According to SevenNet-l3i5 (machine-learned potential), cubic In1 Na2 Pb1 (F-43m, No. 216) has an energy of formation of -0.16 eV per atom. At the r2SCAN level, hexagonal Li9 Si4 (P63/mmc, No. 194) (remark: doubtful: it includes the strain energy of another functional's geometry) shows an energy of formation of -0.26 eV per atom.